First-principles data

Q: What does r2SCAN+rVV10 give for rhombohedral BiFeO3 (11-20)/orthorhombic Sb2Se3 (100)?
A: The W_sep is 0.629 J/m^2, the shortest film–substrate distance is 1.98 Å and the potential step due to the interface dipole is 0.205 eV.

Q: What does r2SCAN+rVV10 give for hexagonal ZnO (10-10)/chalcopyrite MgGeAs2 (100)?
A: The W_sep is 1.32 J/m^2, the shortest film–substrate distance is 1.95 Å and the potential step due to the interface dipole is -0.618 eV.

Task: estimate the r2SCAN+rVV10 result for cubic TaIr3 (110)/tetragonal TaTe4 (110).
Answer: W_sep 2.11 J/m^2, shortest film–substrate distance 2.54 Å and contact potential difference Φ(film) − Φ(substrate) 0.686 eV

Q: What does r2SCAN+rVV10 give for cubic Fe (110)/cubic ZnSe (110) (remark: this method failed a lab check: work of separation)?
A: The W_sep is 1.84 J/m^2.

Q: What does r2SCAN+rVV10 give for I41/a BaMoO4(112) on P4mm PbTiO3(100), fit 2?
A: The W_sep is 1.06 J/m^2, the shortest film–substrate distance is 2.00 Å and the potential step due to the interface dipole is -0.344 eV.

Task: estimate the r2SCAN+rVV10 result for P63/mcm Zr5Ge3(10-10) on R-3c LaCuO3(10-14).
Answer: W_sep 6.01 J/m^2, shortest film–substrate distance 2.03 Å and contact potential difference Φ(film) − Φ(substrate) -1.94 eV

Task: estimate the r2SCAN+rVV10 result for cubic LaRh2 (100)/antifluorite Li2O (111), fit 2 (remark: this method failed a lab check: work of separation).
Answer: W_sep 0.945 J/m^2

Q: What does r2SCAN+rVV10 give for orthorhombic InS (100)/tetragonal InGaSb2 (100) [zincblende (110)]?
A: The W_sep is 0.508 J/m^2, the shortest film–substrate distance is 2.45 Å and the potential step due to the interface dipole is 1.21 eV.

Q: What does r2SCAN+rVV10 give for tetragonal MgF2 (100)/orthorhombic Ba5Sb4 (100), fit 3?
A: The W_sep is 0.769 J/m^2, the shortest film–substrate distance is 2.60 Å and the potential step due to the interface dipole is 0.235 eV.

Q: What does r2SCAN+rVV10 give for P63mc ZnO(10-10) on C2/c BiVO4(11-1)?
A: The W_sep is 0.992 J/m^2, the shortest film–substrate distance is 1.97 Å and the potential step due to the interface dipole is 0.467 eV.

Q: What does r2SCAN+rVV10 give for F-43m AlSb(110) on R-3m Sr3V2O8(01-12)?
A: The W_sep is 0.876 J/m^2, the shortest film–substrate distance is 1.77 Å and the potential step due to the interface dipole is 1.45 eV.

Q: What does r2SCAN+rVV10 give for α-B6O (01-12)/kesterite Cu2ZnSnS4 (100)?
A: The W_sep is 1.83 J/m^2, the shortest film–substrate distance is 1.83 Å and the potential step due to the interface dipole is 0.243 eV.